formula; symmetry; case; theory; result
cubic ZrCoBi; F-43m; +1.5% uniaxial strain along [110]; DFT (PBEsol); "energy relative to the unstrained cell 2.116 meV/atom; uniaxial stress, positive in tension 2.385 GPa"
Li4AgF5; R-3m; +2% biaxial strain in the (0001) plane; DFT (LDA); "energy relative to the unstrained cell 3.540 meV/atom; mean in-plane stress, positive in tension 3.136 GPa"